adsorbed Ag6 cluster on an α-cristobalite SiO2(101) slab with areal densities of 2.4 nm⁻² for OSi(CH3)3 and 2.4 nm⁻² for OH, lowest form found, unreacted with the surface | HSE06+D3(BJ)//r2SCAN+rVV10 (remark: the same calculation in r2SCAN+rVV10 missed its lab check; an atom lies within the surface; may include a change of the surface itself; includes the cost of raising sunken adatoms to the surface) | binding energy per atom against isolated adatoms (positive if bound): 1.15 eV
amorphous ZrF4, reaction Zr* + 4 F* + 4 SiBr4(g) → Zr vacancy + ZrBr4(g) + 4 SiFBr3(g) at a top Zr atom (originally bonded to 6 F), 1.39 nm² cell | RPBE//r2SCAN+rVV10 (remark: r2SCAN+rVV10 missed its lab check on which materials etch; one site of one small amorphous model) | overall reaction energy per atom removed: 0.44 eV
c-Si, substitutional Se dopant neighboring a substitutional Sn dopant, net spin 1 μB at charge +1 and 0 μB at charge 0 | DFT (r2SCAN) (remark: such values missed their lab check) | emission width at 0 K (electron capture at charge +1): 0.05 eV | emission width at 0 K (hole capture at charge 0): 0.05 eV
aqueous-phase oxidation of Ge(SiH3)(OH)2-SiH3 (a cluster representing SiGe) at the Ge-Si bond by the HO2⁻ ion, 2 further explicit waters, etchant at 1 mol/L, multistep oxidation | ωB97M-V/SMD//B3LYP-D4 (remark: this method missed its lab check; the change with temperature is unreliable; ωB97M-V's barriers for Ge and SiGe are far above those from measured etch rates) | Gibbs energy barrier at 80 °C (largest rise from the reactants or any minimum reached first, even off the path): 58.1 kJ/mol | log10 of the Eyring rate per bond in s⁻¹ (80 °C, 1 mol/L of etchant): 4.3
baddeleyite-type HfO2, Ca dopant on a Hf site neighboring a Ta dopant on a Hf site, charge -2, spin 1/2, about C1 symmetry, nucleus: Hf with 7 O at 2.06 to 2.25 Å, 3.43 Å from the atom with the most spin | PBEsol on HSE06 geometries | net spin on the atom (in its Voronoi cell): 0.025 electrons
the aqueous cleavage of the Ge-Si bond of Ge(SiH3)3-SiH3 (a cluster model of SiGe) by F⁻ with NH4⁺, 3 further explicit waters, etchant at 1 mol/L, its parts already together, direct path with no adduct | LC-ωPBE-D3(BJ)/SMD//B3LYP-D4 (remark: this method missed its lab check) | Gibbs energy of the reactant complex relative to the separated reactants (25 °C): 27.7 kJ/mol | Gibbs energy of the first transition state relative to the separated reactants (Ge-F forms, Ge-O forms and Ge-Si breaks, 25 °C): 210.7 kJ/mol | Gibbs energy of the intermediate relative to the separated reactants (with the bond broken and a new group on the center, 25 °C): 203.0 kJ/mol | Gibbs energy of the second transition state relative to the separated reactants (H transfer, 25 °C): 207.5 kJ/mol | Gibbs energy of the product complex relative to the separated reactants (25 °C): 82.0 kJ/mol
an extra Li atom in amorphous Ta39Al14N47, relaxed from the largest voids, mean over sites | RPBE on r2SCAN geometries (remark: not checked against measurements; a learned potential made the glass) | solution energy (against bulk Li): -0.15 eV
solid Tl(diglyme)(hfac), molecular crystal, space group Pnma, 4 formula units per primitive cell | PBE0-D4//rev-vdW-DF2 (remark: the same calculation in rev-vdW-DF2 missed its lab check on differences between like compounds) | static sublimation energy (no vibrations): 120.2 kJ/mol | sublimation enthalpy at 298 K: 115.6 kJ/mol | D4 dispersion part of the static sublimation energy: 123.0 kJ/mol
silicon vacancy near the interface of HfO2/SiO2 on the (110) surface of Si, 2.8 Å into the Si from interface 1, the upper (110) face of Si against SiO2, at a site bonded to 4 Si | TASK (remark: one site in one model; one charge is only metastable; includes a wider rearrangement of the stack; not converged with the cell's size; the same calculation in HSE06 missed its lab check) | transition level above valence band of Si (+2/+1): -0.12 eV | transition level above valence band of Si (+2/0): -0.44 eV
wurtzite AlN (P6_3mc), Sb dopant on a N site, net spin 0 μB at charge +6 and 1 μB at charge +5 | HISS (remark: one charge is never the lowest (negative U); an unsure charge correction; such barriers missed their lab check, and real ones can be far lower) | classical capture barrier from the configuration-coordinate curves (hole capture at charge +5): 0.01 eV | Marcus capture barrier (hole capture at charge +5): 0.01 eV
rhombohedral LaAlO3 (R-3c), Pb on Al's site | DD-RSH-CAM | distance from the Pb atom to its nearest neighbour, O (charge +1): 2.06 Å | displacement of the Pb atom from the lattice site (charge +1): 0.00 Å | distance from the Pb atom to its nearest neighbour, O (charge -1): 2.22 Å | displacement of the Pb atom from the lattice site (charge -1): 0.35 Å
bare amorphous Al2O3, one impact of a neutral 15 eV Ar atom, incident along the normal, aimed at a point 0.1 Å from the highest Al atom, on a line that passes 0.10 Å from Al 0.5 Å below the top and 1.69 Å from O at the top, slab at 0 K, depths below the host's highest atom, negative above it | r2SCAN molecular dynamics (remark: the total energy wasn't well conserved; one trajectory, not a mean; a learned potential made the glass) | gain in potential energy (at 1.3 fs): -0.03 eV | gain in potential energy (at 8.9 fs): -0.03 eV | gain in potential energy (at 16.6 fs): 0.21 eV | gain in potential energy (at 24.4 fs): 2.26 eV | gain in potential energy (at 31.7 fs): 8.42 eV | gain in potential energy (at 41 fs): 4.66 eV